Simulation summary

| crystal | symmetry | functional | volume-normalised total infrared band strength in the range 1800–2500 cm⁻¹ [km/mol per Å³] |
|---|---|---|---|
| Al2C3N6 | R-3c | r2SCAN+rVV10 | 63.75 |
| HfC2N4 | Fddd | r2SCAN+rVV10 | 121.24 |